Computed values

Compound & Space group & System & Functional & Remark & Result \\
\hline
IO$_{7}$VZn$_{2}$ & Pc & - & DFT-r2SCAN & - & calculated least direct gap with spin-orbit coupling 3.05 eV \\
BBaLiS$_{3}$ & P2$_{1}$/c & for T = 300 K & DFT-r2SCAN & - & lattice thermal conductivity within one 100 nm grain (a) 0.60 W/(m K); lattice thermal conductivity within one 100 nm grain (b) 0.70 W/(m K); lattice thermal conductivity within one 100 nm grain (c) 0.65 W/(m K) \\
Ag3Sc(AsO4)2 & C2/m & - & r2SCAN+SOC & The undoped crystal's own electrons and holes change the coefficient by 10 μV/K or more up to 10¹⁸ per cm³ at 900 K, and the second set's often at heavier doping and lower temperature too. Those values hang on the gap, and on giving electrons and holes the same relaxation time. r2SCAN usually makes a gap too narrow. HSE06 gives these bands a gap of 2.61 eV; The holes are so heavy that they may hop rather than move in bands, which the calculation assumes & undoped Seebeck coefficient (900 K) -732 μV/K \\
Cu$_{6}$La$_{6}$O$_{17}$ & P312 & for T = 300 K & DFT-r2SCAN & metallic, and in good metals electrons carry most of the heat; the lattice part leaves out scattering by electrons, so may be too high & lattice thermal conductivity 1.7 W/(m K); isotopically pure lattice thermal conductivity 1.7 W/(m K); lattice thermal conductivity in 100 nm grains 1.3 W/(m K); lattice thermal diffusivity 0.69 mm²/s; isochoric heat capacity 2.43 MJ/(m³ K); heat capacity weighted anharmonic linewidth percent of frequency 4.5 \\